Simulation summary

Within PBEsol, a film with its surfaces parallel to the (100) planes of SrPd2P4 (thickness ≈ 10 Å, indices referred to the ordered cell, As substituted for the outermost P) is found to have a density of states within about 0.2 eV of the Fermi level of 0.187 states/eV per atom.

Within PBEsol, V_Ga× (5-fold site) in BaPt2Ga2 (P4/nmm, tetragonal) (30-atom supercell) is found to have a density of states within about 0.4 eV of the Fermi level of 0.510 states/eV per atom.

Within r²SCAN, I substituting for S in In5Te2Se2S (R3m) (1 in 4) is found to have a lattice constant a of 4.217 Å, a lattice constant c of 54.19 Å, a mean distance from the doped site to its 6 nearest neighbours of 3.242 Å and a change in volume per atom of 3.461 %.

the (010) Pt2GeSi2 surface (P2_1/m, monoclinic) (d_slab = 5.4 Å) was studied in r²SCAN, where its density of states within about 0.2 eV of the Fermi level equals 0.361 states/eV per atom.

Pd7Pb8 (P2/m, monoclinic) was studied in r²SCAN, where its mean distance from Pb to its 5 nearest neighbours equals 2.871 Å.

Within BLYP, a neutral O vacancy (site 2 of 3) in Lu2Ge2O7 (C2/m) (33-atom cell, from the pure elements) (remark: doubtful: it includes the strain energy of another functional's geometry) is found to have a formation energy of 3.5 eV.

Within PBEsol+SOC, V_Ga× (site 4 of 4) in Ga2AlP3 (Cm, monoclinic) (36-atom supercell) (remark: doubtful: the moment doesn't fit the electron count, so bands are partly filled on this k-mesh) is found to have a net spin moment of the cell of 1.332 μB, a largest spin moment on one atom of 0.198 μB and a largest orbital moment on one atom, in size of 0.001 μB.

As substituting for Te in Mg2Cd2Se3Te (R3m) (1 in 4) was studied in r²SCAN, where its lattice constant a equals 4.309 Å, its lattice constant c equals 42.77 Å, its mean distance from the doped site to its 4 nearest neighbours equals 2.595 Å and its change in volume per atom equals -1.665 %.

Within r²SCAN, Se_P (5-fold site) in Ca2Ni4ZnP3 (C222, orthorhombic) (1-in-9 replacement) is found to have a substitution energy of 0.1 eV.

Sn2Ge3Si (Cm) was studied in r²SCAN, where its bulk modulus equals 62 GPa.

A (11-20) film of Mg2InN (about 8 Å thick (on the ordered crystal's own axes), with Sc for the outermost In) was studied in HSE06, where its calculated band gap equals 0.0 eV.

Within r²SCAN+rVV10, Re substituting for In in orthorhombic LaInO3 (Pnma) (1 in 8) (remark: doubtful: differences from other cells or methods may come from unequal k-meshes, smearings or other settings) is found to have a largest spin moment on one atom of 1.194 μB.

Pb6HfO8 (Fm-3m, cubic) was studied in HSE06, where its calculated band gap equals 0.9 eV.

Within r²SCAN+D3(BJ)-ATM, a nanosheet of ZrS2Br2 (P-1, triclinic) (2 ML) is found to have an ionization energy of 6.3 eV.

Within GAM, Mn2Co3Ge (P-3m1) is found to have a density of states within about 0.4 eV of the Fermi level of 0.747 states/eV per atom, a spin polarisation near the Fermi level of 10.90 % and a largest spin moment on one atom of 3.215 μB.

Cl_F in FrRhF6 (R-3, rhombohedral) (1-in-18 replacement) was studied in HISS, where its calculated gap between filled and empty levels equals 2.320 eV, its net spin moment of the cell equals 6 μB and its largest spin moment on one atom equals 1.291 μB.

Within PET-OMat-S+D3(BJ) (machine-learned potential), V_Cl× (site 2 of 2) in LaHCl2 (R3m, rhombohedral) (pure-element reservoirs, 28-atom supercell) is found to have a formation energy of 4.2 eV.

the (001) W2Mo surface (I4/mmm, tetragonal) (d_slab = 9.4 Å) was studied in HSE03, where its work function equals 4.1 eV.

Within r²SCAN, Nb_V (next to 6 Se) in Hf3V2Se9Te (P3m1, trigonal) (1-in-6 replacement) (remark: doubtful: it includes the strain energy of another functional's geometry) is found to have a substitution energy of -0.8 eV.

Within PBEsol, Nb2Co2GaAs (I-42d) (remark: doubtful) is found to have an electron effective mass of 0.28 electron masses.

Within PBEsol+D3(BJ), P_As× (site 3 of 4) in Ga8P3As4Sb (Pm, monoclinic) (32-atom supercell) is found to have a calculated widest gap near the Fermi level of 0.306 eV and a calculated gap between filled and empty levels of 0.306 eV.

Within LDA, the (110) ZrNbO4 surface (I4_1md, tetragonal) (d_slab = 9.6 Å) is found to have an ionization energy of 4.5 eV.

Within r²SCAN, In_Pd (site 2 of 4) in NbPd9Al2 (P4/mmm, tetragonal) (1-in-36 replacement) is found to have a substitution energy of -0.6 eV.

Within r²SCAN+D3(BJ), the (100) Rb2PdH4 surface (P4_2/mnm, tetragonal) (d_slab = 11.6 Å) is found to have a calculated smallest direct gap of 3.226 eV.

Within PBEsol, the (100) FeIr2Ni surface (I-4m2, tetragonal) (d_slab = 7.3 Å) is found to have a mean distance to the nearest neighbour of 2.511 Å, a distance between the film's outermost nuclei of 5.471 Å and a shortest distance between two atoms of 2.487 Å.

Within r²SCAN, V_Se× (next to 4 In and 2 Sn) in InSn3Se4 (P4/mmm, tetragonal) (32-atom supercell) is found to have a density of states within about 0.4 eV of the Fermi level of 0.202 states/eV per atom.

the (010) double perovskite Sr2ScNbO6 surface (P2_1/c, monoclinic) (d_slab = 11.4 Å) was studied in r²SCAN+rVV10, where its electron affinity equals 2.6 eV.

K_i× in α-KLuW2O8 (pure-element reservoirs, 24-atom supercell) was studied in HSE06 (remark: doubtful: it includes the strain energy of another functional's geometry), where its formation energy equals 2.9 eV.

Within HSE06, MgInAsSe (R3m, rhombohedral) is found to have a calculated band gap of 1.4 eV.

Te substituting for Se (5-fold site) in BaBiSe3 (P-1) (1 in 18) was studied in r²SCAN+SOC (remark: doubtful: it includes the strain energy of another functional's geometry), where its substitution energy equals 0.5 eV.

Within HSEsol, the (11-20) BeZnS2 surface (Cm, monoclinic) (d_slab = 7.2 Å) is found to have an ionization energy of 7.0 eV.

the (001) Sc2CoSiGe surface (C2/m, monoclinic) (d_slab = 8.3 Å) was studied in GAM, where its work function equals 3.3 eV.